At the r²SCAN+rVV10 level, the Au2S bilayer (remark: this method failed a lab check: work of separation) shows a work of adhesion of 0.36 J m⁻².
At the r²SCAN+rVV10 level, CuAl(11-2) on top of Ti4O5(100) shows an interfacial work of separation of 2.39 J m⁻², a shortest distance across the interface of 2.13 angstrom and a Φ(CuAl) − Φ(Ti4O5) of 1.60 eV.
According to r²SCAN+rVV10, Fd-3m ZrMo2(110) on Fm-3m CsH(110) (remark: this method failed a lab check: work of separation) has an interfacial work of separation of 1.34 J m⁻².
At the r²SCAN+rVV10 level, A15 W(111) on top of Cs2SnCl6(111) (remark: this method failed a lab check: work of separation) shows an interfacial work of separation of 1.94 J m⁻².